La2AuGe (Fm-3m) by MS2 => electronic density of states near the Fermi level (within about 0.2 eV) 1.148 states/eV per atom, mean magnitude of the group velocity on the Fermi surface 2.477 10⁵ m/s
Sc4Au3In (R-3m), at 3 GPa by vdW-DF3-opt2 => electronic density of states near the Fermi level (within about 0.2 eV) 0.833 states/eV per atom
SrHg3Ga (I4mm), using the SrZn3Ga cell parameters by r2SCAN+D3(BJ) => electronic density of states near the Fermi level (within about 0.2 eV) 0.338 states/eV per atom
IrPtNi2Si2 (P4mm) by r²SCAN => electronic density of states near the Fermi level (within about 0.2 eV) 0.392 states/eV per atom
In4Co (I4/mmm) by BEEF-vdW => electronic density of states near the Fermi level (within about 0.2 eV) 0.719 states/eV per atom
VAs4 (C2/c) by GGA-PBEsol => electronic density of states near the Fermi level (within about 0.2 eV) 0.486 states/eV per atom, arithmetic mean of the Voigt and Reuss shear moduli 55.61 GPa, Young's modulus E in the Hill approximation 139.7 GPa, Hill-averaged Poisson ratio 0.256, polycrystalline longitudinal elastic wave velocity vl 5.235 km/s, shear sound speed (polycrystalline) 2.997 km/s
Y3Fe2Zn (P4/mmm) by HISS => electronic density of states near the Fermi level (within about 0.2 eV) 0.465 states/eV per atom, near-EF spin polarization 3.72 %, highest spin magnetic moment among all atomic sites 3.506 μ_B
Hf2W3CN4 (P3m1) by AM05 => electronic density of states near the Fermi level (within about 0.2 eV) 0.357 states/eV per atom
Y4PSb3 (Cmmm) by PBEsol+SOC => electronic density of states near the Fermi level (within about 0.2 eV) 0.157 states/eV per atom
ZrAgAl (I4mm) by r2SCAN+D3(BJ)-ATM => electronic density of states near the Fermi level (within about 0.2 eV) 0.429 states/eV per atom, mean magnitude of the group velocity on the Fermi surface 4.907 10⁵ m/s, directionally averaged bare plasma frequency 4.222 eV, Drude plasma frequency for light polarized in the basal plane 4.407 eV, bare c-axis plasma frequency ωp,c 3.825 eV, bulk resistivity × MFP, directional mean 15.99 10⁻¹⁶ Ω m²
ordered Sr0.5Ca0.5IrSi (P4mm) by rev-vdW-DF2 => electronic density of states near the Fermi level (within about 0.2 eV) 0.564 states/eV per atom
TiPdNiGa (F-43m), using the TiPdNiAl cell parameters by r²SCAN => electronic density of states near the Fermi level (within about 0.2 eV) 0.787 states/eV per atom, mean magnitude of the group velocity on the Fermi surface 3.177 10⁵ m/s, highest spin magnetic moment among all atomic sites 0.000 μ_B